According to r²SCAN, orthorhombic Ta3P4 (Immm, no. 71) has a density of 10.21 g/cm³, a mean distance to the nearest neighbour of 2.537 Å, a lattice constant a of 3.293 Å, a lattice constant b of 3.319 Å, a lattice constant c of 19.84 Å and a mean distance from the P site to its first shell of neighbours of 2.534 Å.
According to r²SCAN, Nb4VCu5 (P4/mmm) has a density of 8.582 g/cm³, a mean distance to the nearest neighbour of 2.686 Å, a lattice constant a of 2.722 Å, a lattice constant c of 19.33 Å and a mean distance from the Cu site to its 12 nearest neighbours of 2.727 Å.
At the r2SCAN+rVV10 level, hexagonal TiMo2Se2Te4 (P-6m2, no. 187) shows a density of 6.603 g/cm³, a mean distance to the nearest neighbour of 2.675 Å, a lattice constant a of 3.528 Å, a lattice constant c of 21.18 Å and a mean distance from the Ti site to its 6 nearest neighbours of 2.584 Å.
At the r²SCAN level, rhombohedral AgCu3S2 (R-3m, no. 166) shows a density of 6.314 g/cm³, a mean distance to the nearest neighbour of 2.385 Å, a lattice constant a of 3.849 Å, a lattice constant c of 22.31 Å and a mean distance from the Ag site to its 8 nearest neighbours of 2.866 Å.
At the PBEsol level, tetragonal V2Ni2Au (P4/mbm, no. 127) shows a density of 10.91 g/cm³, a mean distance to the nearest neighbour of 2.455 Å, a lattice constant a of 6.947 Å, a lattice constant c of 2.626 Å and a mean distance from the V site to its 6 nearest neighbours of 2.437 Å.
According to PBEsol, tetragonal CoRu2Ag (P4/mmm, no. 123) has a density of 11.50 g/cm³, a mean distance to the nearest neighbour of 2.546 Å, a lattice constant a of 2.618 Å, a lattice constant c of 7.772 Å and a mean distance from the Ag site to its 12 nearest neighbours of 2.777 Å.
According to PBEsol, trigonal CoTi2Cu2 (P-3m1, no. 164) has a density of 7.127 g/cm³, a mean distance to the nearest neighbour of 2.533 Å, a lattice constant a of 2.716 Å, a lattice constant c of 10.28 Å and a mean distance from the Ti site to its 12 nearest neighbours of 2.657 Å.
At the r²SCAN level, tetragonal TiTaGe (P4/nmm, no. 129) shows a density of 9.766 g/cm³, a mean distance to the nearest neighbour of 2.628 Å, a lattice constant a of 3.774 Å, a lattice constant c of 7.197 Å and a mean distance from the Ti site to its 5 nearest neighbours of 2.705 Å.
At the PBEsol level, InSb4Al2N7 (R3m) shows a density of 5.831 g/cm³, a mean distance to the nearest neighbour of 2.071 Å, a lattice constant a of 3.258 Å, a lattice constant c of 70.04 Å and a mean distance from the Sb site to its 4 nearest neighbours of 2.338 Å.
According to PBEsol, CaLaIrPt (Amm2) has a density of 10.35 g/cm³, a mean distance to the nearest neighbour of 2.839 Å, a lattice constant a of 4.175 Å, a lattice constant b of 3.984 Å, a lattice constant c of 10.93 Å and a mean distance from the Pt site to its 2 nearest neighbours of 2.710 Å.
At the r²SCAN level, rhombohedral Bi2Se3 (R-3, no. 148) shows a density of 6.737 g/cm³, a mean distance to the nearest neighbour of 2.936 Å, a lattice constant a of 7.275 Å, a lattice constant c of 21.13 Å and a mean distance from the Bi site to its 6 nearest neighbours of 2.950 Å. As measured, Bi2Se3 (R-3m) has a density of 7.27 g/cm³ (solid at its melting point).
According to r²SCAN, hexagonal InCuAl2O4 (P-6m2, no. 187) has a density of 5.682 g/cm³, a mean distance to the nearest neighbour of 1.941 Å, a lattice constant a of 2.875 Å, a lattice constant c of 12.10 Å and a mean distance from the Al site to its 6 nearest neighbours of 1.917 Å.
At the r²SCAN level, monoclinic ZrNb2Si3Ge3 (C2, no. 5) shows a density of 6.695 g/cm³, a mean distance to the nearest neighbour of 2.642 Å, a lattice constant a of 4.967 Å, a lattice constant b of 8.538 Å, a lattice constant c of 6.775 Å and a β of the conventional cell of 90.01 °.
At the PBEsol level, hexagonal BaPdP (P6_3/mmc, no. 194) shows a density of 6.438 g/cm³, a mean distance to the nearest neighbour of 2.725 Å, a lattice constant a of 4.164 Å, a lattice constant c of 9.437 Å and a mean distance from the Ba site to its 12 nearest neighbours of 3.368 Å.
According to PBEsol, triclinic CrNi2S4 (P-1, no. 2) (remark: not the ground state) has a density of 4.965 g/cm³, a mean distance to the nearest neighbour of 2.235 Å, a lattice constant a of 3.585 Å, a lattice constant b of 5.604 Å, a lattice constant c of 5.695 Å and a mean distance from the Ni site to its 9 nearest neighbours of 2.589 Å.
According to HSE06+D3, trigonal SrAt2 (P-3m1, no. 164) has a density of 5.625 g/cm³, a mean distance to the nearest neighbour of 3.381 Å, a lattice constant a of 4.851 Å, a lattice constant c of 7.353 Å and a mean distance from the Sr site to its 6 nearest neighbours of 3.381 Å.
According to HSE06, rhombohedral KHI2 (R-3m, no. 166) has a density of 2.586 g/cm³, a mean distance to the nearest neighbour of 2.326 Å, a lattice constant a of 5.542 Å, a lattice constant c of 21.29 Å and a mean distance from the I site to its first shell of neighbours of 1.903 Å.
At the HSE06 level, trigonal Na2SrMnP2O8 (P-3m1, no. 164) shows a density of 3.672 g/cm³, a mean distance to the nearest neighbour of 1.753 Å, a lattice constant a of 5.363 Å, a lattice constant c of 6.870 Å and a mean distance from the Sr site to its 6 nearest neighbours of 2.649 Å.
According to r²SCAN, cubic WRh3 (Pm-3m, no. 221) has a density of 14.52 g/cm³, a mean distance to the nearest neighbour of 2.711 Å, a lattice constant a of 3.833 Å and a shortest distance from W to another atom of 2.711 Å.
At the r²SCAN level, SrHF (P4/nmm) shows a density of 3.615 g/cm³, a mean distance to the nearest neighbour of 2.518 Å, a lattice constant a of 4.120 Å, a lattice constant c of 5.824 Å and a mean distance from the Sr site to its 8 nearest neighbours of 2.523 Å.
According to r²SCAN, trigonal ordered Sn0.5Ge0.5Pb2 (P-3m1, no. 164) has a density of 7.568 g/cm³, a mean distance to the nearest neighbour of 2.859 Å, a lattice constant a of 4.675 Å, a lattice constant c of 23.65 Å and a mean distance from the Pb site to its 4 nearest neighbours of 2.943 Å.
According to r²SCAN, orthorhombic HfZr3Mo2Si4 (Immm, no. 71) has a density of 7.396 g/cm³, a mean distance to the nearest neighbour of 2.558 Å, a lattice constant a of 7.566 Å, a lattice constant b of 9.469 Å and a lattice constant c of 9.481 Å.
At the r²SCAN level, monoclinic Co2CuPtPd2Si6 (Pm, no. 6) shows a density of 7.308 g/cm³, a mean distance to the nearest neighbour of 2.291 Å, a lattice constant a of 6.032 Å, a lattice constant b of 3.586 Å, a lattice constant c of 8.186 Å and a β of the conventional cell of 103.5 °.
At the HSE06 level, Ca2GeSb2 (Cmc21) shows a density of 4.508 g/cm³, a mean distance to the nearest neighbour of 2.896 Å, a lattice constant a of 4.258 Å, a lattice constant b of 20.65 Å, a lattice constant c of 6.640 Å and a mean distance from the Sb site to its first shell of neighbours of 2.739 Å.